Ti(cyclo[CCHCHCHCH]) adsorbed on Si-terminated C49-TiSi2(021) (axes a < c < b); optB88-vdW//rev-vdW-DF2 (remark: the same calculation in rev-vdW-DF2 missed its lab check); reaction energy of formation from solid titanium, gaseous CH4 and gaseous H2 3.62 eV
NH2NH adsorbed on the Ru(0001) surface precovered with 9.8 × 10^14 F atoms/cm², lateral cell area: 1.02 nm²; optB88-vdW//rev-vdW-DF2 (remark: the same calculation in rev-vdW-DF2 missed its lab check on clean surfaces); energy of formation from NH3(g) and H2(g) -0.54 eV; adsorption energy relative to that on the clean surface (positive = destabilized) -0.62 eV
Mo(CH3C(O)CC(CH3)O)(acac)2 adsorbed on Mo(110), acac: acetylacetonate; RPBE//rev-vdW-DF2 (remark: the same calculation in rev-vdW-DF2 missed its lab check; some starts fell apart, so it may be short-lived); formation energy w.r.t. Mo(s) + CH4(g) + H2O(g) + H2(g) 16.95 eV
CHNH2/Ni(111); r2SCAN+rVV10//rev-vdW-DF2 (remark: the same calculation in rev-vdW-DF2 missed its lab check); ΔEf (vs. CH4(g), NH3(g), H2(g)) 1.22 eV
CCHCHCCHO/Ir(111); r2SCAN+rVV10//rev-vdW-DF2 (remark: the same calculation in rev-vdW-DF2 missed its lab check); ΔEf (vs. CH4(g), H2O(g), H2(g)) 5.71 eV
N on O's site in amorphous In-Ga-Zn oxide (In:Ga:Zn = 5:1:6), at an O site originally bonded to Ga at 1.82 Å, Zn at 1.85 Å, In at 2.06 Å, Fermi level at the conduction band minimum, against ½N2 and ½O2; r2SCAN (remark: a learned potential made the glass; not checked against measurements, and a related check on crystals missed; one site in one model); E^f (q = +1) 4.71 eV; E^f (q = -1) 4.17 eV
ring-closed CCHCHCHCH adsorbed on the silicon-terminated (110) face of Mo3Si; r2SCAN+rVV10//rev-vdW-DF2 (remark: the same calculation in rev-vdW-DF2 missed its lab check); energy of formation from CH4(g) and H2(g) 6.07 eV
V_O near the a-HfO2/a-InGaZn4O7 interface, with the Fermi level at the a-InGaZn4O7 VBM and O2 molecules as reference state, 6.6 Å into a-InGaZn4O7 from interface 2, bonds to 1 gallium, 1 indium and 2 zinc; HISS (remark: one site in one model; not checked against measurements); defect formation energy E_f for q = +1 1.68 eV; defect formation energy E_f for q = 0 4.33 eV
CH2 adsorbed on Sc/Si-terminated ScSi(010) (axes c < a < b); r2SCAN+rVV10//rev-vdW-DF2 (remark: the same calculation in rev-vdW-DF2 missed its lab check; the program warned about an electronic state); energy of formation from CH4(g) and H2(g) 1.21 eV
interstitial O near the Si(110)/SiO2 interface, 0.3 Å into the Si from interface 1, bonded to 3 Si at charge +2, bonded to 2 Si at charge 0, Fermi level at the VBM of Si, against O2 molecules; HISS (remark: one site in one model; not checked against measurements); defect formation energy E_f for q = 0 -4.23 eV
CF3/Rh(111); RPBE//rev-vdW-DF2 (remark: the same calculation in rev-vdW-DF2 missed its lab check); ΔEf (vs. HF(g), CH4(g), H2(g)) 2.98 eV
interstitial N2 molecule in Ga2O3 (amorphous), cavity-adjacent position occupied in the 0 charge state by molecular N2, both N atoms uncoordinated by metal, εF at the CBM, chemical potential taken from N2 gas; HSE06 (relaxed in HSE06) (remark: a learned potential made the glass; not checked against measurements; without dispersion; one site in one model); E^f (q = 0) 1.69 eV